amorphous oxide with a metal composition of In:Ga:Zn = 1:2:1, O atom (bonded to 2 Ga and 1 Zn; 3.02 Å from the defect) at an O vacancy (charge 0; the missing O was bonded to 1 In, 2 Ga and 1 Zn; nearest metals In at 1.4 Å, Ga at 1.8 Å, Zn at 2.5 Å, Ga at 2.5 Å and Ga at 3.5 Å) by r²SCAN (remark: such values missed their lab check; a learned potential made the glass) -> oxygen-17 quadrupolar coupling C_Q 4.52 MHz, EFG asymmetry parameter η 0.69
bare (0001) face of ruthenium, (1-ethyl-1,4-cyclohexadiene)(ethylbenzene)ruthenium adsorbed on a full inhibitor layer of (dimethylamino)trimethylsilane (bound by SiMe3(NMe2) → SiC5H14N* + ½ H2; 1.9 per nm²), less one molecule per cell,, slab cell with a surface area of 1.57 nm² by transition-state theory on r2SCAN+rVV10 (remark: not checked against measurements; with estimated vibrations) -> activation energy for molecular desorption from the Arrhenius equation at 250 °C 1.79 eV, log10 of the desorption prefactor of the molecularly adsorbed species in s⁻¹ at 250 °C 17.2, decadic logarithm of the molecular desorption rate constant in s⁻¹ at 150 °C -4.2, decadic logarithm of the molecular desorption rate constant in s⁻¹ at 250 °C -0.1, decadic logarithm of the molecular desorption rate constant in s⁻¹ at 350 °C 2.6
amorphous InGaZnO₄ with a low mass density of 4.75 g cm⁻³, O atom (bonded to 1 In, 1 Ga and 1 Zn; 2.98 Å from the defect) at an O vacancy (charge 0; the missing O was bonded to 2 In and 1 Ga; nearest metals In at 1.5 Å, Ga at 1.9 Å, Zn at 3.0 Å, In at 3.1 Å and Ga at 3.4 Å) by r²SCAN (remark: such values missed their lab check; a learned potential made the glass; includes a lasting rearrangement of the glass) -> oxygen-17 quadrupolar coupling C_Q 5.02 MHz, EFG asymmetry parameter η 0.18
a-In-Ga-Zn-O (In:Ga:Zn = 1:4:1) containing an F_i defect, fluoride site at q = -1, F–Ga bond lengths 1.91 and 2.09 Å, Fermi level at the CBM, referenced to ½F₂ by HISS (remark: a learned potential made the glass; not checked against measurements; one site in one model) -> E_form, charge state -1 -4.18 eV
Zr₅Sn₃B (space group P6₃/mcm, #193), at the r2SCAN equilibrium geometry by r2SCAN+SOC + Boltzmann transport with a constant mean free path (remark: not checked against measurements) -> three-axis average of the transverse orbital MR at a field-mean free path product of 100 T nm 3.7 %, three-axis average of the transverse orbital MR at a field-mean free path product of 1000 T nm 64 %, ordinary (orbital) longitudinal magnetoresistance averaged over three axes at a field–mean-free-path product of 100 T nm 1.5 %, ordinary (orbital) longitudinal magnetoresistance averaged over three axes at a field–mean-free-path product of 1000 T nm 17 %
Ti (space group P63/mmc), Mo migration by the vacancy mechanism, on Ti's site, paired with a vacancy of Ti by RPBE on r2SCAN geometries (remark: not checked against measurements; a lower path may be missing) -> migration barrier in all three dimensions 0.39 eV, energy of the highest solute–vacancy exchange transition state above the lowest-energy solute–vacancy pair 0.39 eV
elementary step BHI₂* + * → BI₂* + H* on Cu(111) by optB88-vdW//rev-vdW-DF2 (remark: not checked against measurements) -> reaction energy for separately adsorbed reactants and products -0.42 eV
amorphous oxide with a metal composition of In:Ga:Zn = 3:1:1, O atom (bonded to 4 In; 3.81 Å from the defect) at an O vacancy (charge +2; the missing O was bonded to 2 In, 1 Ga and 1 Zn; nearest metals Zn at 2.1 Å, In at 2.4 Å, Ga at 2.5 Å, In at 2.7 Å and Zn at 3.3 Å) by r²SCAN (remark: such values missed their lab check; a learned potential made the glass; includes a lasting rearrangement of the glass) -> oxygen-17 quadrupolar coupling C_Q -2.05 MHz, EFG asymmetry parameter η 0.15